DFT results

compound & space group & case & theory & remark & min eig(P$_{ij}$), elastic dipole tensor, q = -2, E$_F$ − E$_{VBM}$ = 0 (positive for expansion) [eV] & second-largest principal value of the elastic dipole tensor P$_{ij}$ at q = -2 with the Fermi level at the valence band edge (positive sign for expansion) [eV] & maximum eigenvalue of the elastic dipole tensor P$_{ij}$ for q = -2 and E$_F$ = E$_{VBM}$ (positive = expansive) [eV] \\
\hline
monoclinic HfO$_2$ & No. 14 & Si atom occupying a Hf lattice site complexed with a Si atom occupying a Hf lattice site, lowest-energy structure taken separately for each charge & DFT-r2SCAN & not checked against measurements & -10.8 & 11.9 & 13.8 \\